Calculated properties

Crystal; System; Theory; Remark; Result
7 at.% F-doped silica glass (SiOF) modeled as Si36F8O68; reaction Si-O + NH3 → Si-NH2 + H-O of one molecule with one Si-O bond, at one 1.63 Å bond picked for a low transition state and for a low product, with the attacked Si bonded to 4 O, and the leaving O to 2 Si at an angle of 123° to the bond, with the molecule beside it, before it reacts; r2SCAN+rVV10; "the glass is a bond-switching model; other bonds change too"; "net charge on the attacked Si by Bader partitioning 3.25 e; net Bader charge on the departing O -1.64 e; Bader charge on the N atom of the molecule -1.26 e; net atomic charge of the transferred H from Bader analysis 0.45 e"
gaseous Mo(cod)(CO)4⁺; doublet, cation of: tetracarbonyl(1,5-cyclooctadiene)molybdenum; ωB97X-D3(BJ); -; "smallest molybdenum–carbon internuclear separation (central atom to ligand) 2.064 Å; longest Mo–C distance from the central atom to a ligand 2.395 Å; minimum bond angle θ(C–Mo–C) 87 deg; widest angle at molybdenum between two Mo–C bonds 172 deg; smallest C-Mo-cod angle 94 degrees; largest C-Mo-cod angle 133 degrees"
single Ir adatom at a B-type step on Ir(111) with Ag in every other edge site; -; RPBE; "the same calculation in r2SCAN+rVV10 missed its lab check on barriers; the adatom is metastable, as it's lower once it enters or rearranges the surface; the added element's arrangement is assumed"; "E_a for hopping on the upper terrace 0.467 eV; barrier to adatom hopping along the ascending step edge, on the lower terrace side 0.511 eV; step-edge crossing barrier for a downward hop, referenced to the adatom at the upper edge 1.490 eV; E_ES (hopping), descent saddle relative to terrace saddle 0.681 eV; energy barrier for an adatom at the upper step edge to descend by exchange with a step-edge atom 0.552 eV; Ehrlich–Schwoebel barrier for exchange (step-descent saddle energy minus terrace saddle energy) -0.258 eV"
amorphous InGaZnO4 (cooled at 270 K/ps); "O atom (bonded to 2 In and 1 Ga; to 2 In, 1 Ga and 1 Zn without the defect; 3.28 Å from the defect) at interstitial H (charge -1; as a hydroxyl; nearest metals Zn at 2.6 Å, Zn at 2.7 Å, Zn at 2.8 Å, In at 2.9 Å and In at 3.3 Å)"; LAK on r2SCAN geometries; "such values missed their lab check; a learned potential made the glass; metals trap two of the electrons, and in HSE06 such forms are almost never as stable as charge +1; includes a lasting rearrangement of the glass"; ¹⁷O quadrupole coupling C_Q (eQV_zz/h) 2.92 MHz
amorphous Hf2Si2O5N2; reaction Si-O + H2O → Si-OH + H-O of one molecule with one Si-O bond, mean over 3 typical bonds; PBE0-D3(BJ) on r2SCAN+rVV10 geometries; "the same calculation in r2SCAN+rVV10 missed its lab check on reaction energies; a learned potential made the glass; the search is unsure in glasses with a metal; at some sites the attacked bond doesn't fully break"; overall reaction energy from the free gas molecule and guest-free glass to the product (negative if downhill) 0.58 eV
gaseous sulfur hexafluoride (SF6); "F atom (bonded to S; one of 6 alike), isolated molecule"; r2SCAN+rVV10; -; r(F-S) 1.57 Å
O-vacancy defect close to the Al2O3-on-In0.5Ga0.5As(001) interface (In0.5Ga0.5As termination: As); 1.0 Å into the amorphous Al2O3 from interface 1, the upper As-terminated (001) face of In0.5Ga0.5As against Al2O3, at a site bonded to 3 Al; TASK; "one site in one model; shallow levels aren't counted; includes a wider rearrangement of the stack"; stable charge state q for E_F anywhere in the In0.5Ga0.5As band gap 0.00 e
bare (001) surface of C54-TiSi2; "C atom (in C4H10Ga; bonded to 3 H and C; one of 2 alike) of reacted GaEt3 (split into C4H10Ga (on Si and Ti) and C2H5 (on Si and Ti)), coverage 0.64 × 10¹⁴ cm⁻²"; r2SCAN on r2SCAN+rVV10 geometries; "the thin slab distorts; the surface is metastable, as it has a lower form; other products may be lower"; "initial-state Bader charge of C (no core hole) 0.09 e; final-state Bader charge of C, including the core-hole charge -1.09 e; screening electrons gained by the adsorbate with the core hole (Bader count, which overstates charge transfer) 0.51; spread of the C 1s initial-state shifts across like atoms (highest minus lowest) 0.11 eV"
the gas-phase reaction MoO2HF → MoO2 + HF; -; r2SCAN-D4//ωB97M-V; "not checked against measurements; the saddle lies below the separated products; the program warned about an electronic state; the products need a change of spin"; enthalpy of activation, ΔH‡, at T = 298 K for one step 284.5 kJ mol⁻¹
gas-phase reaction cyclo[CH(SiCl3)CHCHCHCH] → cyclo[C(SiCl3)CHCHCHCH] + H; -; ωB97M-V//PBE0-D3(BJ); not checked against measurements; enthalpy of reaction at 298 K 346.2 kJ mol⁻¹
splitting of adsorbed N2 into 2 adsorbed nitrogen atoms on the molybdenum (110) surface carrying 7.1 NH species per square nanometer; supercell area of 1.12 nm²; rev-vdW-DF2; "this method missed its lab check on clean surfaces' barriers; the layer has a lower arrangement that the search missed; the layer rearranges into a higher form than its reference, and a lower one may exist; the search may have missed a lower arrangement of the layer"; "reaction barrier measured from the adsorbed reactant 0.66 eV; reverse activation barrier from the separately adsorbed products 2.85 eV; change in transition-state energy from the clean surface, with both energies relative to the gas 0.54 eV"
Cu adatom on the (331) surface of fcc Cu; unreconstructed; r²SCAN; not checked against measurements; "Vineyard frequency prefactor, [-110] crossing hop 55 THz; abs(ν‡), imaginary mode at the transition state, across [-110] 1.8 THz"